DFT results

formula	theory	remark	step-descent barrier by hopping, from the upper step edge [eV]	exchange barrier for interlayer transport down the step, measured from the upper-edge site [eV]
single Rh adatom at an A-type step on Rh(111) with 50% In in the edge row, at every other site	r2SCAN+rVV10	this method missed its lab check on barriers; the program warned about an electronic state; the slab's magnetism may be an artefact; the added element's arrangement is assumed	0.886	0.148